Computed values

Calculations on the (010) surface of GaAl2P2As (space group Imm2) (3.9 Å film) with GGA-PBEsol yield a theoretical band gap of 1.90 eV.
With SevenNet-0 (machine-learned potential), we obtain for YScTaNbO8 (space group P2) an elastic Debye temperature of 412.2 K.
With PBE+D3(BJ), we obtain for a neutral sulfur vacancy (V_S) (next to 3 Ta) in hexagonal TaWS4 (space group P-6m2, #187) (24-atom host supercell, chemical potentials taken from the elemental phases) a formation energy of 3.18 eV.
With r2SCAN+D3(BJ), we obtain for the (100) facet of tetragonal AlGaN2 (space group P-4m2, #115) (slab thickness = 14.1 Å) an electron affinity of 3.25 eV.
With r²SCAN, we obtain for the (11-20) facet of trigonal SrZn2N2 (space group P-3m1, #164) (slab thickness = 7.1 Å) an ionization energy of 3.44 eV.
With r²SCAN, we obtain for monoclinic Hf3ZrTi4Si8 (space group Pm, #6) a density of states within about 0.4 eV of the Fermi level of 0.326 states/eV per atom.
Calculations on the (11-20) facet of trigonal In2PSb (space group P3m1, #156) (slab thickness = 8.9 Å) with GGA-PBE yield a theoretical band gap of 0.97 eV.
Calculations on a neutral titanium vacancy (V_Ti) (site 2 of 4) in trigonal TiSiC2 (space group P3m1, #156) (48-atom host supercell, chemical potentials taken from the elemental phases) with GGA-PBE yield a formation energy of 7.23 eV.
With GGA-PBEsol, we obtain for Fe3Ni2 (space group C2/m) a density of states within about 0.2 eV of the Fermi level of 1.093 states/eV per atom, a spin polarisation near the Fermi level of -46.14 % and a largest spin moment on one atom of 2.507 μB. Experimentally, Fe0.6Ni0.4 (alloy, Fm-3m) has an ordered moment of 2.44 μB (polycrystal, for Fe, 298 K, disordered, neutron scattering).
Calculations on the (110) facet of thortveitite-type YPS (slab thickness = 16.3 Å) with GGA-PBEsol (remark: doubtful: it includes the strain energy of another functional's geometry) yield a surface energy of 1.18 J/m².
Calculations on a neutral oxygen vacancy (V_O) (site 3 of 6) in orthorhombic Hf3ZrO8 (space group Amm2, #38) (24-atom host supercell, chemical potentials taken from the elemental phases) with GGA-PBEsol yield a formation energy of 6.09 eV.
With LDA, we obtain for MoNi4 (space group I4/m) a density of states within about 0.2 eV of the Fermi level of 1.014 states/eV per atom.
With GGA-PBEsol, we obtain for Ca substituting for Sc in ScAgP2S6 (space group P-31c) (1 in 4) (remark: doubtful) a net spin moment of the cell of 1 μB.
Calculations on monoclinic SnGeSi (space group Cm, #8) with GGA-PBE yield a volume of 26.3 Å³ per atom.
Calculations on a cobalt dopant on a gold site (Co_Au) in monoclinic LiAuO2 (space group C2/c, #15) (x_Co = 25%) with WC yield a net spin moment of the cell of 2 μB and a largest spin moment on one atom of 1.556 μB.
With RPBE, we obtain for tetragonal MgCuAs (space group P4/nmm, #129) a theoretical band gap of 0.00 eV.
Calculations on cubic Nb3As (space group Pm-3n, #223) with GGA-PBE (remark: doubtful: it includes the strain energy of another functional's geometry) yield a formation energy of -0.35 eV per atom.
Calculations on a manganese dopant on an iron site (Mn_Fe) in hexagonal CrFeB4 (space group P-6m2, #187) (1 of 4 replaced) with WC (remark: doubtful: it includes the strain energy of another functional's geometry) yield a substitution energy of -0.23 eV.
With GGA-PBEsol, we obtain for trigonal WN (tungsten mononitride) (space group P-3m1, #164) a density of states within about 0.4 eV of the Fermi level of 0.414 states/eV per atom.
Calculations on the (100) facet of orthorhombic Hf2Al3 (space group Fdd2, #43) (slab thickness = 7.1 Å) with r²SCAN yield a density of states within about 0.2 eV of the Fermi level of 0.706 states/eV per atom.
With r2SCAN+D3(BJ)-ATM, we obtain for a neutral O vacancy (site 2 of 6) in CaZn5O6 (space group P3m1) (36-atom cell, from the pure elements) (remark: doubtful: it includes the strain energy of another functional's geometry) a formation energy of 4.34 eV.
With GGA-PBEsol, we obtain for the (11-20) surface of Zn4S3Se (space group P3m1) (9.6 Å film) an ionization energy of 5.96 eV.
With LDA, we obtain for a 2D sheet of monoclinic ZrSnSe4 (space group C2/m, #12) (1 monolayer) a work function of 6.05 eV.
With GGA-PBE, we obtain for BiSbSe3 (space group Pnma) a formation energy of -0.31 eV per atom.
With GGA-PBEsol, we obtain for the (010) facet of orthorhombic MgCoF4 (space group Cmmm, #65) (slab thickness = 6.6 Å) a mean distance to the nearest neighbour of 1.954 Å, a distance between the film's outermost nuclei of 6.221 Å and a shortest distance between two atoms of 1.911 Å.
Calculations on a 2D sheet of rhombohedral Bi2Te2S (space group R3m, #160) (2L) with PBE+D3(BJ) yield a cleavage energy of 0.51 J/m².
Calculations on a neutral hafnium vacancy (V_Hf) in cubic HfIr3 (space group Pm-3m, #221) (Hf-rich environment, 32 atoms per supercell) with LDA (remark: doubtful: it includes the strain energy of another functional's geometry) yield a formation energy of 7.63 eV.
Calculations on hexagonal HfMoN2 (space group P-6m2, #187) with GGA-PBEsol yield a lowest optical phonon at the zone centre (negative if imaginary) of 156.1 cm⁻¹.
With SevenNet-l3i5 (machine-learned potential), we obtain for hexagonal Ni2Al5 (space group P63/mmc, #194) a formation energy of -0.45 eV per atom.
Calculations on an antimony dopant on a selenium site (Sb_Se) in 2H-WSSe (1 of 8 replaced) with MACE-MPA-0+D3(BJ) (machine-learned potential) yield a substitution energy of 1.60 eV.
Calculations on Ge5C3 (space group P-43m) with PET-OMat-S (machine-learned potential) yield a shear modulus (Hill average) of 88.87 GPa, a Young's modulus (Hill average) of 215.6 GPa, a highest zone-centre vibration of the computed cell of 592.8 cm⁻¹, an energy of mixing from C and Ge in the Fd-3m structure of 573.4 meV/atom, a Poisson's ratio (Hill average) of 0.213 and a Vickers hardness (empirical estimate) of 13.42 GPa.
Calculations on the (110) facet of rock-salt lead monoselenide (space group Fm-3m, #225) (slab thickness = 13.2 Å) with r2SCAN+rVV10 yield an electron affinity of 3.61 eV. As measured, PbSe (Fm-3m) has an electron affinity of 4.2 eV.